Calculations on an O atom (neighbours Ga at 1.81 Å (which has 4 O), Ga at 1.83 Å (4 O), In at 2.18 Å (6 O)) in reduced-density amorphous InGaZnO4 (ρ = 5.53 g cm⁻³) (defect-free, quenched sample 5) with r2SCAN meta-GGA (remark: not checked against measurements; a learned potential made the glass) yield an initial-state ΔBE(O 1s) vs. the O mean in the defect-free film of -0.31 eV.